Calculated properties

When alpha-titanium (+0.5% uniaxial strain along [11-20]) is calculated with DFT-r2SCAN, the calculated bandgap energy is 0.0 eV. As measured, unstrained Ti (P63/mmc) has a band gap of 0 eV (a metal, no gap).

We ran DFT-HSE06 on YAuSe<sub>2</sub> (yttrium gold selenide) (R-3m, #166) and found that its calculated bandgap energy is 2.4 eV.

When Ru2PdPtO8 (Immm) is calculated with r²SCAN+rVV10, the E<sub>f</sub> is -0.9 eV/atom.

We ran r²SCAN+rVV10 on BeHg<sub>2</sub>Te<sub>3</sub> (beryllium mercury telluride) (P3m1, #156) (remark: doubtful: it includes the strain energy of another functional's geometry) and found that its E<sub>f</sub> is -0.2 eV/atom.

When the Fe-Pt-Ni compound Fe<sub>4</sub>PtNi (Cmmm, #65) is calculated with DFT-r2SCAN, the electronic density of states near the Fermi level (within about 0.2 eV) is 0.778 states/eV per atom, the spin polarization near the Fermi level is -64.05 %, the G<sub>H</sub> is 27.18 GPa, the isotropic Young's modulus in the Voigt–Reuss–Hill (VRH) scheme is 77.74 GPa, the maximum local spin moment is 3.020 μB and the ν<sub>H</sub> is 0.430.

When CdSc3N (Pm-3m) is calculated with MS1, the calculated bandgap energy is 0.0 eV.

We ran SevenNet-l3i5 (machine-learned potential) on WTi<sub>5</sub>C<sub>4</sub>Si<sub>2</sub> (P3m1, #156) and found that its lowest zone-centre optic mode frequency (negative when imaginary) is 58.84 cm^-1.

We ran PET-OMat-S (machine-learned potential) on the Nb-Ni-Pt compound Nb<sub>2</sub>NiPt<sub>3</sub> (C2, #5) and found that its mean atomic volume is 15 Å³/atom.

We ran DFT-r2SCAN on MoO<sub>3</sub> (molybdenum trioxide) (P6<sub>3</sub>, #173) (+2.4% biaxial strain in the (10-10) plane) and found that its ε<sub>s</sub> is 14. In experiments on unstrained MoO3 (Pnma), the static permittivity is 17 (at 1 kHz).

When ScSbO<sub>4</sub> (Cmmm, #65) (-2% biaxial strain in the (010) plane) is calculated with MACE-MPA-0 (machine-learned potential), the total energy per atom referenced to zero strain is 16.43 meV per atom and the average in-plane stress (tensile positive) is -11.30 GPa.

When Cs<sub>2</sub>PdTe<sub>2</sub> (cesium palladium telluride) (Immm, #71) is calculated with DD-r²SCANH, the calculated minimum direct energy gap is 2.329 eV.

We ran DFT-PBEsol on BaWO3 (Pm-3m) and found that its calculated bandgap energy is 0.0 eV.